DFT results

At the DFT-r2SCAN level, Gd substituting for La (16-fold site) in La6Al7 (R-3m) (1 in 12) shows a density of states within about 0.4 eV of the Fermi energy of 0.640 states/eV per atom, a spin polarization near the Fermi level of 2.92 %, a total magnetic moment per cell of 6.258 μB and a maximum local spin moment of 7.283 μB.
At the DFT (LDA) level, WMo2Cr (F-43m) (remark: doubtful) shows a net magnetic moment μ of 0.05 μ_B/atom.
According to DFT-PBEsol, Hf2Zr10AlGaSb4 (Imm2) has an atomic volume of 21.3 Å³/atom.
According to DFT-r2SCAN, the (110) facet of Hf2CN (P4/nmm) (4.6 Å thick) (remark: doubtful) has a density of states within about 0.2 eV of the Fermi energy of 0.334 states/eV per atom.